Simulation summary

MnMoBr4 (P-42c)
functional: r2SCAN+U+rVV10
magnetic moment per atom: 0.0 μ_B/atom